Computed values

HSE run on V_O near the a-Al2O3/a-InGa3Zn2O8 interface, d = 3.9 Å from interface 2 into a-InGa3Zn2O8, first shell 2 Ga / 1 Zn (remark: one site in one model; one charge is only metastable; the glass itself may hold the carrier; a lower structure may be missing; this method missed its lab check; includes rebonding) finished: vertical transition level relative to the a-InGa3Zn2O8 valence band maximum, q = +1 → +2 = 0.86 eV, Franck-Condon shift in the final state of the +1 → +2 charge transition = 2.41 eV, configuration-coordinate difference ΔQ between the +2 and +1 charge states = 16.6 amu^½ Å
HSE run on interstitial-type H defect near the boundary of non-crystalline HfO2 on non-crystalline InGa3Zn2O8, 3.3 Å deep in the amorphous InGa3Zn2O8 measured from interface #2, number of O bonds 1 for charge +1 e and 1 for charge -1 e (remark: one site in one model; one charge is only metastable; includes a wider rearrangement of the stack; the H stays a proton, with its electrons on the stack's own atoms; not converged with the cell's size; a charge may be bound only by the small cell; its depth differs with its charge; this method missed its lab check; includes rebonding) finished: vertical transition level relative to the a-InGa3Zn2O8 valence band maximum, q = 0 → +1 = 2.36 eV, Franck-Condon shift in the final state of the 0 → +1 charge transition = 2.02 eV, configuration-coordinate difference ΔQ between the +1 and 0 charge states = 23.5 amu^½ Å